DFT results

Formula, Space group, Case, Functional, Result
S5Se3Sn4, Pm, lattice parameters set to W4S5Se3 values, PBE+D3(BJ), mean NN distance 2.450 angstrom; average Sn-site bond length (6 nearest neighbors) 2.738 angstrom
HfO6SnSr2, I4/m, "-3% strain along [110], no Poisson relaxation", DFT (PBE), mean NN distance 2.161 angstrom; minimum distance from Sr to its nearest neighbors 2.597 angstrom; maximum first-shell Sr–neighbour separation r_max 2.842 angstrom
ZrMoCN, P3m1, +3.38% shear strain between [11-20] and [1-100], DFT (PBE), mean NN distance 2.223 angstrom; minimum distance from N to its nearest neighbors 2.229 angstrom; maximum first-shell N–neighbour separation r_max 2.326 angstrom
Ge2S3Se, -, "sheet, on the lattice of Sn2S3Se", DFT (PBEsol), mean NN distance 2.492 angstrom; z_max − z_min of the atomic positions 2.782 angstrom; average Ge-site bond length (6 nearest neighbors) 2.517 angstrom
SnSe, -, "sheet, +1.2% biaxial strain in its plane", DFT (PBE), mean NN distance 2.718 angstrom; z_max − z_min of the atomic positions 2.748 angstrom; minimum distance from Sn to its nearest neighbors 2.718 angstrom; maximum first-shell Sn–neighbour separation r_max 3.318 angstrom
AsBrHg2, P3m1, lattice parameters set to Hg2AsCl values, DFT (PBE), mean NN distance 2.675 angstrom; average Br-site bond length (4 nearest neighbors) 3.023 angstrom
AuCuSn8, C222, +4.5% shear strain between [100] and [001], DFT (r2SCAN), mean NN distance 2.791 angstrom; minimum distance from Sn to its nearest neighbors 2.758 angstrom; maximum first-shell Sn–neighbour separation r_max 3.185 angstrom
CaCuNiP2, I-4m2, on the lattice of CaAgNiP2, DFT (PBEsol), mean NN distance 2.515 angstrom; average Cu-site bond length (4 nearest neighbors) 2.370 angstrom